formula & space group & method & remark & bulk modulus [GPa] \\
\hline
V5Pd & #12 & SevenNet-l3i5 (machine-learned potential) & - & 162 \\
Fr2Na3Br5 & #12 & PBEsol & - & 16 \\
AlNb2W5 & #6 & MACE-MPA-0 (machine-learned potential) & - & 273 \\
Zn2SiGeP4 & #82 & r2SCAN & - & 89 \\
Ba6PtAs2 & #12 & PET-MAD-S 1.6 (machine-learned potential) & - & 18 \\
IrCoGe2 & #225 & PET-OMat-S (machine-learned potential) & - & 159 \\
Cd8Zn2SeS7Te2 & #5 & SevenNet-0 (machine-learned potential) & - & 48 \\
FePt3Ga & C2/c & PBEsol & - & 224 \\
GaAlNP & P3m1 & PBEsol & - & 110 \\
Mn2ReCdGe2 & #66 & r2SCAN & - & 111 \\
Ta3Al2 & P4/mbm & EAM (force field) & - & 166 \\
V5Ni & #65 & PBEsol & - & 206 \\
PuTa2Rh9 & #164 & PET-OMat-S (machine-learned potential) & - & 245 \\
NiPd3Ti4 & #8 & EAM (force field) & doubtful & 130 \\
MoNi5 & #65 & PET-OMat-S (machine-learned potential) & - & 211 \\
Sc2Zr2N3 & #12 & SevenNet-0 (machine-learned potential) & - & 181 \\